aqueous reaction of the OH⁻ ion with B(OH)2-OSi(OH)3 (a model cluster for borosilicate glass) that breaks the B–O bond, no additional explicit H2O molecules, 1 mol/L etchant, associative route by DLPNO-CCSD(T)/CBS//B3LYP-D4 plus ωB97M-V/SMD solvation (remark: this method missed its lab check; with so few waters the separated reactants lie too high, so the etchant seems too reactive) → Gibbs energy of the reactant complex relative to the separated reactants (25 °C) -70.7 kJ/mol, Gibbs energy of the first transition state relative to the separated reactants (B-O forms and H transfer, 25 °C) -24.1 kJ/mol, Gibbs energy of the intermediate relative to the separated reactants (adduct, 25 °C) -73.6 kJ/mol, Gibbs energy of the second transition state relative to the separated reactants (B-O breaks, 25 °C) -18.2 kJ/mol, Gibbs energy of the product complex relative to the separated reactants (25 °C) -67.0 kJ/mol
Si–Si bond scission by HF2⁻ in water for the silicon model cluster SiH2(SiH3)–SiH3, 2 additional explicit water molecules, 1 M etchant, associative mechanism by PBE0-D3(BJ)/SMD//B3LYP-D4 (remark: this method missed its lab check) → Gibbs energy of the reactant complex relative to the separated reactants (25 °C) 29.8 kJ/mol, Gibbs energy of the first transition state relative to the separated reactants (Si-F forms, 25 °C) 72.0 kJ/mol, Gibbs energy of the first intermediate relative to the separated reactants (adduct, 25 °C) 65.6 kJ/mol, Gibbs energy of the second intermediate relative to the separated reactants (with the bond broken and a new group on the center, 25 °C) 101.6 kJ/mol, Gibbs energy of the third transition state relative to the separated reactants (Si-O forms and 2 H transfers, 25 °C) 106.7 kJ/mol, Gibbs energy of the product complex relative to the separated reactants (25 °C) -40.6 kJ/mol
SiH2(OH)-GeH3 + H2SO5 reaction in water (Si–Ge bond oxidation, cluster model of SiGe), 3 more explicit waters, c(etchant) = 1 mol/L, etchant preassembled, oxidation in multiple steps by r²SCAN-D4/SMD//B3LYP-D4 (remark: this method missed its lab check) → Gibbs energy of the reactant complex relative to the separated reactants (25 °C) 15.0 kJ/mol, Gibbs energy of the intermediate relative to the separated reactants (adduct, 25 °C) 37.8 kJ/mol, Gibbs energy of the second transition state relative to the separated reactants (Si-O forms, Ge-O forms, Si-Ge breaks, O-O breaks and H transfer, 25 °C) 50.6 kJ/mol, Gibbs energy of the product complex relative to the separated reactants (25 °C) -444.1 kJ/mol
cleavage of the Si–Si bond in the Si cluster model Si(SiH3)(OH)2-SiH3 by aqueous F⁻, 2 additional explicit water molecules, 1 M etchant, associative mechanism by PBE0-D3(BJ)/SMD//B3LYP-D4 (remark: this method missed its lab check) → Gibbs energy of the reactant complex relative to the separated reactants (25 °C) -2.1 kJ/mol, Gibbs energy of the first transition state relative to the separated reactants (Si-F forms, 25 °C) 36.2 kJ/mol, Gibbs energy of the first intermediate relative to the separated reactants (adduct, 25 °C) 20.1 kJ/mol, Gibbs energy of the second transition state relative to the separated reactants (Si-Si breaks, 25 °C) 32.4 kJ/mol, Gibbs energy of the second intermediate relative to the separated reactants (with the bond broken and a new group on the center, 25 °C) 12.3 kJ/mol, Gibbs energy of the third transition state relative to the separated reactants (H transfer, 25 °C) 11.1 kJ/mol